First-principles data

| formula | space group | system | theory | remark | result |
|---|---|---|---|---|---|
| Zn2Ca2Sr | #139 | (100)-oriented surface, 9.8 Å film | r²SCAN+SOC | doubtful: it includes the strain energy of another functional's geometry | specific surface energy 0.50 J/m^2 |
| TaFeSr2O6 | - | thin (010)-oriented layer, about 11 Å thick, with Se for the outermost O | DFT-PBEsol | - | mean NN distance 2.091 Å; out-of-plane distance between the outermost atoms 12.21 Å; distance from a substituted site to the nearest host atom in the film 2.243 Å |